Calculated properties

| compound | space group | case | functional | remark | highest optical phonon frequency at Γ [1/cm] |
|---|---|---|---|---|---|
| GaAl$_{2}$N$_{3}$ | #164 | - | DFT-r2SCAN | without LO-TO splitting | 793 |
| ordered Zn$_{0.5}$Cd$_{0.25}$Hg$_{0.25}$S$_{0.75}$Se$_{0.25}$ | #6 | +2.4% biaxial (001) strain at constant perpendicular cell length | DFT-PBEsol | without LO-TO splitting | 290 |
| Sr2CuO4 | I4/mmm | at 8 GPa | DFT-HSE06 | without LO-TO splitting | 615 |
| NbCo3Al2 | P4/mmm | - | DFT-PBEsol | without LO-TO splitting | 386 |